Calculated properties

| Formula | Symmetry | Case | Functional | Average volume per atom [Å3/atom] |
|---|---|---|---|---|
| TaMoRh₈ | Cmmm | +2% biaxial strain in the (001) plane | HSE | 14.4 |
| VCu₂ | Cmcm | - | GGA-PBEsol | 12.0 |